DD-r2SCAN predicts that In on Si's site in 4H-SiC [P63mc] (in its lowest form at each charge) (remark: not checked against measurements) has a lowest principal value of the elastic dipole (positive if it expands the crystal) (charge 0) of 10.2 eV, a middle principal value of the elastic dipole (positive if it expands the crystal) (charge 0) of 17.4 eV and a highest principal value of the elastic dipole (positive if it expands the crystal) (charge 0) of 17.7 eV.
r2SCAN with HSE06 band edges predicts that In incorporated on the Pb sublattice in tetragonal perovskite PbTiO<sub>3</sub> (remark: a further charge may be stable; this method missed its lab check) has a highest stable charge of 1 e and a lowest stable charge of -1 e.
a collision-limit estimate on PBE0-D3(BJ) predicts that the gas-phase reaction RuI → Ru + I (remark: not checked against measurements; spin-orbit coupling is treated only roughly) has a log10 of an upper bound on the high-pressure rate constant in s⁻¹ (200 °C) of -13.0, a log10 of an upper bound on the high-pressure rate constant in s⁻¹ (300 °C) of -8.1 and a log10 of an upper bound on the high-pressure rate constant in s⁻¹ (400 °C) of -4.7.
PBE0-D3(BJ) gives the gas-phase reaction In(OtBu)3 + NH3 → In(NH2)(OtBu)2 + tBuOH (remark: not checked against measurements; the saddle lies below the separated products; the reactants first form a complex; the barrier from the reactants' complex may be much higher) an activation enthalpy at 298 K (one step, from separated reactants) of -43.9 kJ/mol and an activation entropy at 298 K and 1 bar (one step, from separated reactants) of -150 J/(mol K).
transition-state theory on rev-vdW-DF2//r2SCAN+rVV10 predicts that the etch step (*O)SiF3 + HF(g) → *OH + SiF4(g) (HF breaking the last Si-O back bond, with a neighbouring group of the surface as the proton's relay; once the site has reacted with 2 HF) on amorphous SiO<sub>2</sub> surface with an OH density of 4.1 nm⁻² (initial bond lengths at one Si site: Si–F 1.56, 1.57, 1.57 Å, Si–O 1.60 Å, cell area 1.45 nm²) (remark: r2SCAN+rVV10 missed its lab check on barriers; a lower path may exist; one patch of a glass that a learned potential made; one site of one small amorphous model; the surface is metastable, as it has a lower form) has a log10 of the rate of crossing the barrier in s⁻¹ (from the gas at 1 Torr, per free site, 25 °C) of -2.0, a log10 of the rate of crossing the barrier in s⁻¹ (from the gas at 1 Torr, per free site, 250 °C) of -0.6, a log10 of the rate of crossing the barrier in s⁻¹ (from the gas at 1 Torr, per free site, 600 °C) of 0.2, a log10 of the rate constant of crossing the barrier in s⁻¹ (from the adsorbed state, 25 °C) of -1.0, a log10 of the rate constant of crossing the barrier in s⁻¹ (from the adsorbed state, 250 °C) of 4.2 and a log10 of the rate constant of crossing the barrier in s⁻¹ (from the adsorbed state, 600 °C) of 7.0.
r2SCAN ΔSCF predicts that a Zr atom (bonded to 4 O at 2.18 to 2.74 Å, 1 N at 2.19 Å and 1 Al at 3.12 Å; bonded to the added Al; 2.5 Å into the orthorhombic Hf0.5Zr0.5O2 from the electrode's outer plane that the polarization points towards) at Al on Ti's site (in the electrode's outer plane that the polarization points towards) in a stack of orthorhombic Hf<sub>0.5</sub>Zr<sub>0.5</sub>O<sub>2</sub> slab between the (111) surfaces of two TiN electrodes (remark: atoms' shifts narrowly missed their lab check; one small model of the interface; includes a wider rearrangement of the stack; atoms move off their sites; the stack's own moments are left out; a final state screened by an electron from the metal, up to 1 eV under the poorly screened one; the oxide's binding energies are probably too high) has a difference of the Zr 3d binding energy from that of gaseous ZrF4 (the solid's counted from the Fermi level, and the gas's from the vacuum level) of -10.37 eV.
r2SCAN+rVV10 gives a 3-atom Al cluster on Cu(100) (lowest flat-lying form) a shortest Al-Al distance within the cluster of 2.59 Å, a shortest distance to a surface Cu atom of 2.40 Å, a net Hirshfeld spin moment on the cluster of 0.0 μB and an adhesion energy against the free cluster frozen in this shape (positive if bound) of 8.33 eV.
r2SCAN+rVV10 predicts that a gain peak (mostly the N-H stretch of hydrogen-bonded NH bonded to two Si; the lower in wavenumber of 2 such) in the infrared difference spectrum (after less before, reacting groups only, field normal to the surface, 20 cm-1 line width) of the step N-H* + SiMe2(NMe2)2 → N-SiMe2(NMe2)* + HNMe2 on β-Si<sub>3</sub>N<sub>4</sub>(0001) with 6.0 NH<sub>2</sub>/nm² and 6.0 NH/nm² (cell area 1.5 nm²) (remark: not checked against measurements; the product may have lower forms) has an infrared intensity gained (per cell, as that of one line of the same height) of 29 km/mol.
DFT (r2SCAN) gives an O atom (bonded to 2 In and 1 Zn; to 3 In and 1 Zn without the defect; 2.55 Å from the defect) at an O vacancy (charge +2; the missing O was bonded to 3 In and 2 Zn; nearest metals In at 2.0 Å, In at 2.4 Å, Zn at 2.5 Å, Zn at 2.7 Å and In at 2.7 Å) in amorphous InZnO_x (In/Zn = 1/1) (remark: not checked against measurements; a learned potential made the glass; without the cell's charged background, about 0.2 eV higher per unit of positive charge; with the core hole its sign may differ) an initial-state O 1s binding-energy shift (relative to its element's mean in the defect-free film) of -0.81 eV and an initial-state O 1s binding-energy shift (relative to the same atom without the defect) of -0.14 eV.
DFT (r2SCAN) predicts that Os2Al3-type Os2Al3(110) with a flat, clean surface (primitive surface cell) has a relaxation of the top interlayer spacing (negative if it contracts) of 0.5 %.
DD-r2SCAN gives Re incorporated on the Ga sublattice in wurtzite GaN (net magnetization 1 μB (q = +1), 0 μB (q = 0)) a transition level above valence band (+1/0) of 3.12 eV and a transition level below conduction band (+1/0) of 0.57 eV.
hybrid DFT (HSE06) predicts that C incorporated on the O sublattice in ordered Hf<sub>0.5</sub>Zr<sub>0.5</sub>O<sub>2</sub> [Pc, monoclinic] (polar orthorhombic phase, Hf and Zr in alternate (001) planes, charge +1, spin 1/2, on the O site with 2 Hf and 2 Zr at a mean 2.19 Å, about C1 symmetry, nucleus: O with 2 Zr at 2.04 to 2.27 Å and 1 Hf at 2.08 Å, 2.57 Å from the atom with the most spin) (remark: this charge is never the stable one) has a net p spin on the atom (in its PAW sphere) of 0.028 electrons.